[the study of adsorption in HSE06+D4 (starting from r2SCAN's structures)] Cu3Pd4La2 (041) [Cmce]: hydrogen adsorption energy E_ads at the HSE06-D4 level = -0.75 eV, CO adsorption energy (HSE06+D4) = -1.57 eV, hydrogen adsorption energy minus CO adsorption energy from HSE06 with the D4 dispersion correction = 0.81 eV
[the study of adsorption in HSE06+D4 (starting from r2SCAN's structures)] α-Nb2C (011) [Pnma]: hydrogen adsorption energy E_ads at the HSE06-D4 level = -1.45 eV
[the study of adsorption in HSE06+D4 (starting from r2SCAN's structures)] ZrHf3N2 (102) [Pm]: hydrogen adsorption energy E_ads at the HSE06-D4 level = -1.62 eV
[the study of adsorption in HSE06+D4 (starting from r2SCAN's structures)] Ti4N (201) [Cmmm]: hydrogen adsorption energy E_ads at the HSE06-D4 level = -1.65 eV
[the study of adsorption in HSE06+D4 (starting from r2SCAN+rVV10's structures)] Zn3MgTe4 (100) [P-43m] (remark: at this coverage): hydrogen adsorption energy E_ads at the HSE06-D4 level = 1.66 eV
[the study of adsorption in HSE06+D4 (starting from r2SCAN's structures)] Ta2HfN (001) [P4/nmm]: hydrogen adsorption energy E_ads at the HSE06-D4 level = 0.02 eV
[the study of adsorption in HSE06+D4 (starting from r2SCAN's structures)] KPd2Sn [R-3m], (0001) surface: hydrogen adsorption energy E_ads at the HSE06-D4 level = -0.01 eV, CO adsorption energy (HSE06+D4) = -1.00 eV, hydrogen adsorption energy minus CO adsorption energy from HSE06 with the D4 dispersion correction = 0.99 eV
[the study of adsorption in HSE06+D4 (starting from r2SCAN's structures)] NiIr2Si (101) [I4/mcm]: hydrogen adsorption energy E_ads at the HSE06-D4 level = -0.78 eV, CO adsorption energy (HSE06+D4) = -2.59 eV, hydrogen adsorption energy minus CO adsorption energy from HSE06 with the D4 dispersion correction = 1.81 eV
[the study of adsorption in HSE06+D4 (starting from r2SCAN's structures)] Sn2SrP2 (0001) [R-3m] (remark: at this coverage): hydrogen adsorption energy E_ads at the HSE06-D4 level = 1.09 eV
[the study of adsorption in HSE06+D4 (starting from r2SCAN's structures)] Ta2ZrN (001) [P4/nmm]: hydrogen adsorption energy E_ads at the HSE06-D4 level = 0.09 eV
[the study of adsorption in HSE06+D4 (starting from r2SCAN+rVV10's structures)] La2PbTe4 (100) [I-42d] (remark: at this coverage): hydrogen adsorption energy E_ads at the HSE06-D4 level = 1.26 eV
[the study of adsorption in HSE06+D4 (starting from r2SCAN's structures)] Ti2Nb2C3 [R-3m], (0001) surface: hydrogen adsorption energy E_ads at the HSE06-D4 level = -1.62 eV
[the study of adsorption in HSE06+D4 (starting from r2SCAN's structures)] Ti2HfN (001) [C2/m]: hydrogen adsorption energy E_ads at the HSE06-D4 level = -1.67 eV, nitrogen adsorption energy E_ads at the HSE06-D4 level = -3.51 eV, HSE06-D4 adsorption energy of H relative to that of N = 1.836 eV
[the study of adsorption in HSE06+D4 (starting from r2SCAN's structures)] Hf2ZrGaN [Cmcm], (130) surface: hydrogen adsorption energy E_ads at the HSE06-D4 level = -1.40 eV
[the study of adsorption in HSE06+D4 (starting from r2SCAN's structures)] Pd3NiCaO8 (0001) [R-3m]: hydrogen adsorption energy E_ads at the HSE06-D4 level = -1.07 eV
[the study of adsorption in HSE06+D4 (starting from r2SCAN's structures)] MoTiC2 (10-14) [R-3m]: hydrogen adsorption energy E_ads at the HSE06-D4 level = -0.12 eV, OH adsorption energy (HSE06+D4) = -0.44 eV, hydrogen adsorption energy minus OH adsorption energy from HSE06 with the D4 dispersion correction = 0.32 eV
[the study of adsorption in HSE06+D4 (starting from r2SCAN's structures)] InHg2CuS4 (210) [Pmn2_1], slab: large (remark: at this coverage): hydrogen adsorption energy E_ads at the HSE06-D4 level = 0.56 eV
[the study of adsorption in HSE06+D4 (starting from r2SCAN's structures)] HfSrO3 (001) [Pnma]: hydrogen adsorption energy E_ads at the HSE06-D4 level = 0.734 eV
[the study of adsorption in HSE06+D4 (starting from r2SCAN's structures)] TaZrN (001) [P4/nmm]: hydrogen adsorption energy E_ads at the HSE06-D4 level = 0.12 eV
[the study of adsorption in HSE06+D4 (starting from r2SCAN's structures)] Cu3Pd2 (110) [P4/mmm]: hydrogen adsorption energy E_ads at the HSE06-D4 level = -0.68 eV, CO adsorption energy (HSE06+D4) = -1.86 eV, hydrogen adsorption energy minus CO adsorption energy from HSE06 with the D4 dispersion correction = 1.18 eV
[the study of adsorption in HSE06+D4 (starting from r2SCAN's structures)] ZrHf5N6 (10-10) [P3m1] (remark: on one of two sides that nearly tie): hydrogen adsorption energy E_ads at the HSE06-D4 level = -0.97 eV, HSE06-D4 adsorption energy of H relative to that of N = 0.09 eV
[the study of adsorption in HSE06+D4 (starting from r2SCAN's structures)] Nb2S (001) [C2/m]: hydrogen adsorption energy E_ads at the HSE06-D4 level = -0.54 eV
[the study of adsorption in HSE06+D4 (starting from r2SCAN's structures)] Ir5LaSi2 (103) [Immm]: hydrogen adsorption energy E_ads at the HSE06-D4 level = -1.02 eV, CO adsorption energy (HSE06+D4) = -2.53 eV, hydrogen adsorption energy minus CO adsorption energy from HSE06 with the D4 dispersion correction = 1.51 eV
[the study of adsorption in HSE06+D4 (starting from r2SCAN's structures)] Rh4NaAs3 (001) [P4/mmm]: hydrogen adsorption energy E_ads at the HSE06-D4 level = 0.08 eV, CO adsorption energy (HSE06+D4) = -0.47 eV, hydrogen adsorption energy minus CO adsorption energy from HSE06 with the D4 dispersion correction = 0.55 eV